DFT results

Q: What does HSE06 hybrid DFT give for Fe_Y in cubic Y₂O₃ (Ia-3) (charge 0, spin 5/2, on the Y site with 6 O at a mean 2.28 Å, about S6 symmetry, nucleus: Y with 6 O at 2.25 to 2.32 Å, 3.44 Å from the atom with the most spin, mean of 6 alike) (remark: hardly checked against measurements for such a metal; the isotropic part lacks core polarization)?
A: The isotropic part of the ⁸⁹Y hyperfine tensor is -0.59 MHz and the Y-89 axial HFCC b (A∥ = a_iso + 2b) is -0.12 MHz.

Task: estimate the HSE06 hybrid DFT result for a nearest-neighbor Hᵢ–F_N pair in wurtzite GaN (μ_tot(q = +3) = 0 μB, μ_tot(q = +2) = 1 μB) (remark: one charge is never the lowest (negative U); the pair isn't bound at some charges; such values missed their lab check).
Answer: E_rel (q = +3, from the q = +2 geometry) 1.22 eV

Task: estimate the RPBE//rev-vdW-DF2 result for the H-elimination step cyclo[CH(CH₃)CH₂CH₂CH₂CH₂]* → cyclo[C(CH₃)CH₂CH₂CH₂CH₂]* + H* on a HfN(100) slab with Hf/N termination (remark: the reactant is unbound in this method, so this means little).
Answer: reaction barrier measured from the adsorbed reactant 1.96 eV

Q: What does r2SCAN meta-GGA give for a nearest-neighbor Ge_Si–C_Si pair in alpha-quartz SiO₂ (μ_tot(q = -1) = 1 μB, μ_tot(q = -2) = 0 μB) (remark: one charge is never the lowest (negative U); the same atoms are lower as another defect; this method missed its lab check)?
A: The charge-state transition level (−/2−) referenced to the VBM is 5.38 eV and the charge-state transition level (−/2−) under the CBM is 1.23 eV.

Task: estimate the r2SCAN ΔSCF on r2SCAN+rVV10 geometries result for a Sn atom (bonded to 4 Cl, and to Ir of the surface) of intact adsorbed SnCl4 on Ir(111) slab with a p(2×2) array of O adatoms in threefold fcc positions (¼ monolayer) (adsorbate coverage of 0.98 per nm²) (remark: not checked against measurements; at best metastable, as a reacted form is lower).
Answer: shift in Sn 3d5/2 core ionisation energy (binding energy plus adsorbate-free surface work function) relative to tin attached to 4 Cl in SnCl₄ gas -3.45 eV, tin 3d5/2 chemical shift (initial-state part, relative to tin bonded to 4 Cl in SnCl₄ vapour, after adding the work function of the surface without adsorbates) -0.71 eV and final-state (FS) term of the Sn 3d5/2 CLS (ref. Sn bound to 4 Cl in SnCl₄ gas, adsorbate-free surface WF added) -2.74 eV

Task: estimate the rev-vdW-DF2 result for the reaction Ta(NH2)Cp2* → Ta(NH2)(Cp)* + (Cp)* on N-terminated ε-TaN(10-11) (remark: this method missed its lab check).
Answer: reaction barrier measured from the adsorbed reactant 0.23 eV

Q: What does DFT (PBEsol) give for (Zn, Hf) co-doped layered hexagonal AlN with 16.7% Zn and 16.7% Hf on the cation sites, layers held flat (wz (0001) in-plane lattice, ε∥ = +3%, 1 SQS, Al₃₂Zn₈Hf₈N₄₈) (remark: the same calculation in HSE06 missed its lab check)?
A: The computed electronic band gap (counting any defect levels) is 0.75 eV.

Task: estimate the result of a collision-limit estimate on ωB97M-V//PBE0-D3(BJ) for the gas-phase reaction [IrCl(cod)]2 → 2 IrCl(cod) (cod: 1,5-cyclooctadiene) (remark: not checked against measurements).
Answer: log10(k∞,max/s⁻¹) at 200 °C -8.2, log10(k∞,max/s⁻¹) at 300 °C -3.1 and log10(k∞,max/s⁻¹) at 400 °C 0.4

Q: What does HSE06 on r2SCAN geometries give for an O atom (bonded to 1 In and 2 Zn; 2.89 Å from the defect) at an O vacancy holding one H (charge +1; as H on metal; the missing O was bonded to 2 In and 1 Zn; nearest metals In at 2.1 Å, Zn at 2.5 Å, Zn at 2.6 Å, In at 2.7 Å and Zn at 3.2 Å) in amorphous InGaZnO_x (In/Ga/Zn molar ratio 2/1/2) (remark: such values missed their lab check; a learned potential made the glass)?
A: The nuclear quadrupole coupling constant C_Q of ¹⁷O is 5.50 MHz.

Task: estimate the HSE06 on r2SCAN+rVV10 geometries result for rock salt AlN with Li on 8.33% of the cation sites and P on 8.33% of the cation sites (stress-free, one quasi-random Al40Li4P4N48 cell) (remark: this method missed its lab check).
Answer: computed electronic band gap (counting any defect levels) 3.68 eV

Task: estimate the rev-vdW-DF2 result for Ru(CH3NC(CH3)NCH2)(Me-amd)(CO)2 adsorbed on Ru(0001) precovered with 12.6 Si per nm² (1.59 nm² cell, Me-amd: N,N'-dimethylacetamidinate) (remark: the surface itself rearranges; the layer rearranges into a higher form than its reference, and a lower one may exist; an adsorbed state may be short-lived; the layer has a lower arrangement that the search missed; the search may have missed a lower arrangement of the layer).
Answer: q_Bader(ads) -3.18 e, work-function difference between the surface with and without the adsorbate -0.87 eV and ω_max of the adsorbate (harmonic) 3077 cm⁻¹

Q: What does DFT (PBEsol) give for HfO₂:Y (Pca2₁, 6.25% cation-site substitution, 1.56% of O sites vacant for charge balance) ((001) thin film, in-plane biaxial strain -1%, one Hf₃₀Y₂O₆₃ quasirandom supercell, homogeneous ferroelectric switching along the Pbcm path in which O²⁻ penetrates the cation planes) (remark: the same calculation in r2SCAN+rVV10 missed its lab check; real films switch at far lower fields)?
A: The intrinsic coercive field from the maximum slope of the switching path, forward is 19.8 MV/cm and the ideal coercive field from the steepest point of the switching energy profile, backward is 19.6 MV/cm.